compound	system	method	remark	isotropic ⁶⁷Zn hyperfine coupling constant [MHz]	principal ⁶⁷Zn hyperfine coupling constant of smallest magnitude [MHz]	⁶⁷Zn hyperfine principal value (intermediate in magnitude) [MHz]	principal ⁶⁷Zn HFCC (largest in magnitude) [MHz]
amorphous In-Ga-Zn-O (In:Ga:Zn = 1:1:2)	Zn atom (neighbours O at 1.92, 1.93 and 1.96 Å; H at 1.70 Å; nearest metal Zn at 2.79 Å; 1.7 Å from the defect) at an O vacancy holding two H (charge +1; as two H on metals; the missing O was bonded to 1 Ga and 2 Zn; nearest metals Ga at 1.9 Å, Zn at 2.0 Å, Zn at 2.2 Å, Zn at 3.2 Å and Ga at 3.3 Å)	HSE06 on r2SCAN geometries	a learned potential made the glass; the structure isn't a minimum in HSE06; the isotropic part lacks core polarization; this form is never the stable one in HSE06	-10.5	12.6	-18.6	-25.4
amorphous In-Ga-Zn-O (In:Ga:Zn = 1:3:6)	Zn atom (neighbours O at 1.87, 1.96 and 1.98 Å; nearest metal Ga at 3.02 Å; 1.94 Å from the defect) with the most spin in its sphere at an O vacancy (charge +1; the missing O was bonded to 1 In, 2 Ga and 1 Zn; nearest metals Ga at 1.7 Å, Zn at 1.9 Å, In at 2.5 Å, Ga at 2.7 Å and Ga at 3.0 Å)	HSE06 on r2SCAN geometries	not checked against measurements; a learned potential made the glass; it may ionize in a larger cell; the isotropic part lacks core polarization; this form is never the stable one in HSE06	237	229	230	253
amorphous indium-zinc oxide (1:2 In:Zn)	Zn atom (neighbours O at 1.89, 1.94 and 1.98 Å; nearest metal Zn at 2.72 Å; 1.92 Å from the defect) with the most spin in its sphere at an O vacancy (charge +1; the missing O was bonded to 4 Zn; nearest metals Zn at 1.9 Å, Zn at 1.9 Å, Zn at 2.0 Å, Zn at 2.4 Å and Zn at 3.4 Å)	HSE06 on r2SCAN geometries	not checked against measurements; a learned potential made the glass; it may ionize in a larger cell; the isotropic part lacks core polarization; this form is never the stable one in HSE06	127	118	122	141
amorphous Ga-Zn oxide (Ga:Zn = 1:2)	Zn atom (neighbours O at 1.90, 1.97, 2.03 and 2.27 Å; H at 1.85 Å; nearest metal Zn at 2.91 Å; 1.85 Å from the defect) at interstitial H (charge 0; as H on metal; nearest metals Zn at 1.7 Å, Zn at 1.9 Å, Ga at 2.9 Å, Zn at 3.6 Å and Ga at 3.7 Å)	r²SCAN	a learned potential made the glass; the structure isn't a minimum in HSE06; the isotropic part lacks core polarization; this form is never the stable one in HSE06	-38.9	-27.5	-38.7	-50.5
amorphous In-Ga-Zn-O (In:Ga:Zn = 2:1:2)	Zn atom (neighbours O at 1.88, 1.93 and 1.94 Å; nearest metal In at 3.00 Å; 2.14 Å from the defect) at an O vacancy (charge +1; the missing O was bonded to 3 In and 1 Zn; nearest metals In at 2.0 Å, Zn at 2.1 Å, In at 2.2 Å, In at 2.6 Å and Zn at 3.6 Å)	LAK on r2SCAN geometries	not checked against measurements; a learned potential made the glass; the isotropic part lacks core polarization; this form is never the stable one in HSE06	6.4	2.5	4.6	12.0
amorphous indium-zinc oxide (1:5 In:Zn)	Zn atom (neighbours O at 1.97, 1.99 and 2.01 Å; H at 1.67 Å; nearest metal Zn at 3.00 Å; 1.67 Å from the defect) at interstitial H (charge 0; as H on metal; nearest metals Zn at 1.7 Å, Zn at 1.7 Å, In at 2.8 Å, Zn at 3.0 Å and In at 3.0 Å)	HSE06 on r2SCAN geometries	a learned potential made the glass; the structure isn't a minimum in HSE06; the isotropic part lacks core polarization; this form is never the stable one in HSE06	-40.7	-30.3	-41.8	-49.9
amorphous indium-zinc oxide (1:1 In:Zn)	Zn atom (neighbours O at 1.93, 1.95 and 1.97 Å; nearest metal Zn at 2.74 Å; 1.89 Å from the defect) at an O vacancy (charge +1; the missing O was bonded to 1 In and 2 Zn; nearest metals Zn at 1.7 Å, Zn at 1.9 Å, In at 2.1 Å, Zn at 3.4 Å and Zn at 3.5 Å)	LAK on r2SCAN geometries	not checked against measurements; a learned potential made the glass; the isotropic part lacks core polarization; this form is never the stable one in HSE06	100	92.0	93.0	115
amorphous gallium-zinc oxide (2:1 Ga:Zn)	Zn atom (neighbours O at 1.98, 1.98, 2.06 and 2.15 Å; nearest metal Ga at 2.82 Å; 2.01 Å from the defect) at an O vacancy (charge +1; the missing O was bonded to 2 Ga and 1 Zn; nearest metals Ga at 1.6 Å, Zn at 2.0 Å, Ga at 2.5 Å, Zn at 2.9 Å and Ga at 3.1 Å)	HSE06 on r2SCAN geometries	not checked against measurements; a learned potential made the glass; the isotropic part lacks core polarization; this form is never the stable one in HSE06	43.2	38.7	41.4	49.5
amorphous Ga-Zn oxide (Ga:Zn = 1:5)	Zn atom (neighbours O at 1.89 and 1.97 Å; H at 1.58 Å; nearest metal Zn at 3.16 Å; 1.58 Å from the defect) at an O vacancy holding one H (charge 0; as H on metal; the missing O was bonded to 1 Ga and 3 Zn; nearest metals Ga at 1.7 Å, Zn at 2.1 Å, Zn at 2.1 Å, Zn at 2.5 Å and Ga at 3.2 Å)	LAK on r2SCAN geometries	not checked against measurements; a learned potential made the glass; the isotropic part lacks core polarization; this form is never the stable one in HSE06	-17.8	-11.1	-20.5	-21.9
InGaZnO$_4$ with an amorphous structure	Zn atom (neighbours O at 1.86 and 1.92 Å; nearest metal Ga at 2.70 Å; 1.83 Å from the defect) with the most spin in its sphere at an O vacancy (charge +1; the missing O was bonded to 1 Ga and 2 Zn; nearest metals Zn at 1.8 Å, Ga at 1.8 Å, Zn at 2.3 Å, Zn at 2.6 Å and Zn at 3.2 Å)	r²SCAN	not checked against measurements; a learned potential made the glass; it may ionize in a larger cell; the isotropic part lacks core polarization; this form is never the stable one in HSE06	332	321	326	350
amorphous gallium-zinc oxide (1:1 Ga:Zn)	Zn atom (neighbours O at 1.87, 1.96, 2.01 and 2.07 Å; nearest metal Ga at 2.76 Å; 3.25 Å from the defect) at interstitial H (charge 0; as H on metal; nearest metals Zn at 1.8 Å, Zn at 1.9 Å, Zn at 3.0 Å, Ga at 3.2 Å and Zn at 3.3 Å)	LAK on r2SCAN geometries	a learned potential made the glass; the structure isn't a minimum in HSE06; the isotropic part lacks core polarization; this form is never the stable one in HSE06	-5.7	-4.4	-5.6	-7.0
amorphous In-Ga-Zn-O (In:Ga:Zn = 2:1:1)	Zn atom (neighbours O at 1.87, 1.95, 1.97 and 2.12 Å; nearest metal Zn at 2.87 Å; 4.55 Å from the defect) at interstitial H (charge 0; as H on metal; nearest metals In at 1.9 Å, Ga at 2.5 Å, In at 3.0 Å, Zn at 3.2 Å and In at 3.3 Å)	HSE06 on r2SCAN geometries	a learned potential made the glass; the structure isn't a minimum in HSE06; the isotropic part lacks core polarization; this form is never the stable one in HSE06	-5.5	-3.7	-6.1	-6.7